First-principles data

HfIrSn (space group F-43m), (110) surface, 8.9 Å film by r²SCAN → density of states within about 0.2 eV of the Fermi level 0.878 states/eV per atom
Co13Ni3 (space group Amm2), neutral cobalt antisite on the nickel site (Co_Ni) (next to 9 Co and 3 Ni), in the nickel-rich limit, using a cell of 32 atoms by r²SCAN → defect formation energy 0.06 eV
wurtzite magnesium telluride, cobalt atom occupying a magnesium lattice site (Co_Mg), site fraction 1/24 by PBEsol+U → computed widest gap near the Fermi level 1.736 eV, computed gap between filled and empty levels 1.736 eV [experimental value: undoped MgTe (β, wurtzite, P63mc): band gap = 3.49 eV (direct)]
B3 zinc oxide, nickel atom occupying a zinc lattice site (Ni_Zn), site fraction 1/27 by r²SCAN (remark: doubtful: the run may have ended in a false, metastable or unconverged electronic or spin state) → substitution energy 2.23 eV
Sc5RhAg4 (space group P4/mmm), Hf substituting for Sc (next to 8 Ag), 1 in 20 by r²SCAN → lattice constant a 3.339 Å, lattice constant c 17.23 Å, mean distance from the doped site to its 8 nearest neighbours 2.898 Å, change in volume per atom 0.015 %
YRh2Zn3 (space group P6/mmm), neutral vacancy on the zinc sublattice (V_Zn), supercell of 36 atoms by GAM → density of states within about 0.4 eV of the Fermi level 0.708 states/eV per atom
Ca3Ag2 (space group P4/mbm), (100) surface plane, 16.0-Å-thick slab by vdW-DF-cx (remark: doubtful: it includes the strain energy of another functional's geometry) → surface energy 0.78 J/m²
Hf3ZrTi2S4Se8 (space group P1) by rVV10 → volume 23.9 Å³ per atom
Hf2IrAl8 (space group P4/mmm), neutral O interstitial, 33-atom cell, from the pure elements by r²SCAN → defect formation energy -3.31 eV
Sc5Sn2Sb (space group I4/mcm), neutral antimony antisite on the tin site (Sb_Sn), pure-element reservoirs, 32-atom supercell by PET-OMat-S (machine-learned potential) → defect formation energy -0.49 eV
KIO2F2 (potassium difluoroiodate) (space group #29), iridium-for-iodine substitution, sublattice concentration 1/4 by r²SCAN (remark: doubtful) → lattice constant b 6.327 Å, lattice constant c 7.697 Å, change in volume per atom -9.557 %
YTe2 (space group P4/nmm), neutral interstitial nitrogen atom (N_i), supercell of 24 atoms by r²SCAN+rVV10 (remark: doubtful) → density of states within about 0.4 eV of the Fermi level 0.369 states/eV per atom
WO2 (space group Fm-3m), (110) surface, 6.9 Å film by r²SCAN+rVV10 → work function 4.17 eV [experimental value: WO2 (P21/c): work function = 4.95 eV]
AlB2-type yttrium diboride, sodium atom occupying an yttrium lattice site (Na_Y), site fraction 1/8 by GGA-PBEsol → substitution energy 3.27 eV
IrRhNi2Al4 (space group P4/mmm) by r²SCAN → lattice constant a 2.940 Å, lattice constant c 11.64 Å, density 8.592 g/cm³, mean distance to the nearest neighbour 2.518 Å, shortest distance between two atoms 2.498 Å
Ba3Sr (space group P-6m2) by HSE (remark: doubtful: it includes the strain energy of another functional's geometry) → energy of formation 0.02 eV per atom